{"compound": "Ge2N2O", "space_group": "Cmc2_1", "system": "-2% (010) biaxial strain", "method": "PBE", "remark": "doubtful", "hole effective mass (harmonic mean over directions) [mₑ]": 1.428}
{"compound": "PbFCl-type SrFBr", "system": "uniaxial [110] strain of -3%", "method": "PBE", "remark": "doubtful", "hole effective mass (harmonic mean over directions) [mₑ]": 4.330}
{"compound": "PbHgSe2", "space_group": "P3m1", "method": "LDA", "hole effective mass (harmonic mean over directions) [mₑ]": 0.435}
{"compound": "SnPtS2Se2", "system": "sheet, +2% uniaxial strain in its plane, at right angles to a shortest lattice vector", "method": "rev-vdW-DF2", "hole effective mass (harmonic mean over directions) [mₑ]": 0.424, "elastic strain energy [meV atom⁻¹]": 3.443, "uniaxial stress (tension positive) [N/m]": 1.380}
{"compound": "ordered Ga0.4Al0.6Sb", "space_group": "Cm", "method": "GLLB-SC", "hole effective mass (harmonic mean over directions) [mₑ]": 0.138}
{"compound": "SnHfO3", "space_group": "R-3", "method": "r²SCAN+rVV10", "hole effective mass (harmonic mean over directions) [mₑ]": 0.535}
{"compound": "Ga5Al3Se8", "space_group": "P3m1", "system": "+2% biaxial strain in the (0001) plane", "method": "PBE+D3(BJ)", "hole effective mass (harmonic mean over directions) [mₑ]": 0.245, "elastic strain energy [meV atom⁻¹]": 6.153, "mean in-plane normal stress in the tension-positive convention [GPa]": 2.081}
{"compound": "double perovskite Cs2AgInF6", "system": "uniaxial [001] strain of +1.5%", "method": "r2SCAN", "remark": "doubtful", "hole effective mass (harmonic mean over directions) [mₑ]": 2.114}